First-principles data

Calculations on Ag5 F1 S2 [#8] with DFT-r2SCAN yield an elastic constant (C11) of 92.3 GPa, an elastic constant (C12) of 57.5 GPa, an elastic constant (C13) of 63.0 GPa, an elastic constant (C22) of 108 GPa, an elastic constant (C23) of 44.2 GPa and an elastic constant (C33) of 82.9 GPa.
Calculations on NiPd4In [C2/m] with DFT-r2SCAN yield an elastic constant (C46) of -18.0 GPa.
With r2SCAN+U, we obtain for iron(II) oxide [#12] an elastic constant (C44) of 81.9 GPa, an elastic constant (C55) of 60.2 GPa, an elastic constant (C66) of 46.8 GPa, an elastic constant (C15) of 62.7 GPa, an elastic constant (C25) of 25.3 GPa and an elastic constant (C35) of 40.9 GPa.
Calculations on lithium propionate [#14] with r2SCAN+rVV10 yield an elastic constant (C44) of 12.4 GPa, an elastic constant (C55) of 5.9 GPa, an elastic constant (C66) of 8.1 GPa, an elastic constant (C15) of 0.4 GPa, an elastic constant (C25) of 0.5 GPa and an elastic constant (C35) of 0.8 GPa.